The initial uptake of (cyclopentadienyl)tris(dimethylamido)hafnium after the inhibitor acetylacetone (enol) (100 Pa; a full layer wherever it stays) on clean Cu(111) vs. amorphous HfO₂ with 6.7 OH/nm² (precursor at 10 Pa) was studied in transition-state theory on r2SCAN+rVV10 (no better than guessing on published processes) (remark: this method missed its lab check on sticking probabilities; first steps on ideal surfaces, not a film's selectivity; one patch of a glass that a learned potential made; this approach missed its lab check on selectivity; uptake on Cu(111) is rough; uptake on HfO2 is rough), where its log10 of the relative uptake rate on Cu(111) versus HfO₂ at 150 °C equals 16.0.